Computed values

PET-MAD-S 1.6 (machine-learned potential) predicts that the tin disulfide (001) surface (space group #227) (slab thickness = 7.9 Å) has a surface energy per unit area of 0.41 J/m².
PBE predicts that the TiTaC2 (11-20) surface (space group #166) (slab thickness = 7.7 Å) (remark: doubtful: it includes the strain energy of another functional's geometry) has a surface energy per unit area of 3.64 J/m².
PBE predicts that the CsBSe3 (001) surface (space group #14) (slab thickness = 12.2 Å) has a surface energy per unit area of 0.23 J/m².
LDA predicts that the chalcopyrite copper indium diselenide (110) surface (space group #122) (slab thickness = 8.3 Å) (remark: doubtful: it includes the strain energy of another functional's geometry) has a surface energy per unit area of 0.50 J/m².
LDA gives the Na4OBr2 (001) surface (space group #139) (slab thickness = 21.8 Å) a surface energy per unit area of 0.22 J/m².
r2SCAN predicts that the AgPdAl2 (110) surface (space group #225) (slab thickness = 11.1 Å) (remark: doubtful: it includes the strain energy of another functional's geometry) has a surface energy per unit area of 1.02 J/m².
PET-OMat-S (machine-learned potential) predicts that the (11-20) surface of AgBiAsI (space group R3m) (10.4 Å film) (remark: doubtful: the cells may differ in a second way, such as a distortion that only some of them made, so their differences needn't come from the stated change) has a surface energy per unit area of 0.09 J/m².
PBEsol predicts that the In3Al2NAs4 (010) surface (space group #160) (slab thickness = 8.1 Å) has a surface energy per unit area of 0.51 J/m².
optB88-vdW gives the AlBN2 (010) surface (space group #8) (slab thickness = 5.4 Å) (remark: doubtful: it includes the strain energy of another functional's geometry) a surface energy per unit area of 1.82 J/m².
PET-OMAD-S (machine-learned potential) gives the Mg2Zn2STe3 (010) surface (space group #8) (slab thickness = 10.6 Å) a surface energy per unit area of 0.29 J/m².
PBE gives the Ni3Sn (100) surface (space group #59) (slab thickness = 6.4 Å) a surface energy per unit area of 1.39 J/m².
SevenNet-l3i5 (machine-learned potential) predicts that the Zr2InC MAX phase (11-20) surface (space group #194) (slab thickness = 5.0 Å) has a surface energy per unit area of 1.57 J/m².
LDA gives the Ga2AlAs3 (010) surface (space group #44) (slab thickness = 12.1 Å) (remark: doubtful: it includes the strain energy of another functional's geometry) a surface energy per unit area of 0.78 J/m².
PBEsol gives the β-iron monoboride (001) surface (space group #62) (slab thickness = 4.0 Å) a surface energy per unit area of 3.18 J/m².
PBE gives the rock-salt lead telluride (001) surface (space group #225) (slab thickness = 9.6 Å) (remark: doubtful: it includes the strain energy of another functional's geometry) a surface energy per unit area of 0.19 J/m².
LDA gives the Ni2Cu5 (100) surface (space group #12) (slab thickness = 8.2 Å) (remark: doubtful: it includes the strain energy of another functional's geometry) a surface energy per unit area of 2.24 J/m².
PET-OMat-S (machine-learned potential) gives the Co2SbAsSe2 (001) surface (space group #4) (slab thickness = 11.6 Å) a surface energy per unit area of 0.78 J/m².
optB88-vdW gives the HfZrNbN3 (010) surface (space group #44) (slab thickness = 8.9 Å) (remark: doubtful: it includes the strain energy of another functional's geometry) a surface energy per unit area of 1.75 J/m².
AM05 predicts that the TaTiB2 (10-10) surface (space group #166) (slab thickness = 3.7 Å) (remark: doubtful: it includes the strain energy of another functional's geometry) has a surface energy per unit area of 3.30 J/m².
WC predicts that the rock-salt yttrium antimonide (001) surface (space group #225) (slab thickness = 18.6 Å) (remark: doubtful: it includes the strain energy of another functional's geometry) has a surface energy per unit area of 0.65 J/m².
PBE gives the Zr3CN2 (001) surface (space group #139) (slab thickness = 14.0 Å) a surface energy per unit area of 1.13 J/m².
PET-OMAD-S (machine-learned potential) gives the CoNiGe2 (010) surface (space group #26) (slab thickness = 11.9 Å) a surface energy per unit area of 2.12 J/m².
PBEsol gives the NaLiV2O6 (001) surface (space group #15) (slab thickness = 5.4 Å) a surface energy per unit area of 0.38 J/m².
PBE predicts that the ordered Ta0.8Nb0.2C (100) surface (space group #12) (slab thickness = 9.1 Å) has a surface energy per unit area of 3.29 J/m².